Simulation summary

bare (0001) surface of α-Al$_2$O$_3$, surface Al atom (bonded to 3 O, and to N of the adsorbate; 0.3 Å above the adsorbate-free surface's top heavy atom) beside intact adsorbed pyridine, adsorbate coverage of 0.73 per nm² by r2SCAN ΔSCF on r2SCAN+rVV10 geometries (remark: its calibration, in a metal, may not carry over) => Al 2p3/2 BE (vs. E$_{vac}$ of the adsorbate-free surface, one-point calibration to experiment) 78.16 eV